DFT results

## SiO$_2$ (amorphous, surface OH: 4.1 nm⁻²), band of the bend of OH bonded to Si (the lower in wavenumber of 2 such; one mode per cell) at the reacting site after the step O-H* + O-SiMe2(NMe2)* → (O)2SiMe2* + HNMe2 (earlier: SiMe2(NMe2)2 binds at O-H and loses NMe2 as HNMe2), 1.5 nm² cell
r2SCAN+rVV10 results
remark: one small patch, and a learned potential made the glass; the product may have lower forms
share of the named motion in the band: 58 %